DFT results

Task: estimate the BEEF-vdW result for the point defect W_{V} in AlB2-type vanadium diboride (P6/mmm, hexagonal) (1 in 8).
Answer: substitution energy 1.8 eV

Q: What does r2SCAN give for the point defect Si_{As} in Ti4As3 (I-43d, cubic) (1 in 12)?
A: The substitution energy is 0.6 eV.

Q: What does SOGGA give for the point defect Ga_{Zn} in Sn2Zn2PSb3 (C2, monoclinic) (1 in 8) (remark: doubtful: it includes the strain energy of another functional's geometry)?
A: The substitution energy is 0.2 eV.

Q: What does PBEsol give for the point defect In_{Pb} (site 1 of 4) in Pb7Se5Te2 (C2/m, monoclinic) (1 in 21)?
A: The substitution energy is 0.6 eV.

Task: estimate the LDA result for the point defect Al_{Se} in beta-indium monoselenide (1 in 16) (remark: doubtful: it includes the strain energy of another functional's geometry).
Answer: substitution energy 3.1 eV

Q: What does HSE06 give for Au substituting for Hg in TlHgAsS3 (Cmce) (1 in 4) (remark: doubtful: it includes the strain energy of another functional's geometry)?
A: The substitution energy is 1.2 eV.

Q: What does r2SCAN give for the point defect Mo_{Al} in delafossite silver aluminum oxide (R-3m, rhombohedral) (1 in 7)?
A: The substitution energy is 4.6 eV.

Q: What does PET-OMat-S (machine-learned potential) give for the point defect Pb_{Na} (next to 3 F and 3 O) in Na2BSO4F3 (P-1, triclinic) (1 in 8)?
A: The substitution energy is 2.8 eV.